MACE-MPA-0 (machine-learned potential) run on Sc5Ir4Pd (No. 123) finished: bulk modulus = 148 GPa
PET-OMat-S (machine-learned potential) run on Y2PdMn3Al4 (No. 115) (remark: doubtful: it relaxed to a cell whose proportions differ from the given one's by over 8%) finished: bulk modulus = 64 GPa
PBEsol run on MgHg5S6 (No. 21) finished: bulk modulus = 59 GPa
r²SCAN run on V3Ru4Zn (No. 166) finished: bulk modulus = 260 GPa
PET-OMat-S (machine-learned potential) run on InHf5N4 (No. 12) finished: bulk modulus = 175 GPa
PBEsol run on Mg2HfZrN4 (No. 10) finished: bulk modulus = 190 GPa
PET-OMat-S (machine-learned potential) run on Hf5TiRh4 (No. 123) finished: bulk modulus = 155 GPa
SevenNet-0 (machine-learned potential) run on ScNbO4 (No. 15) finished: bulk modulus = 137 GPa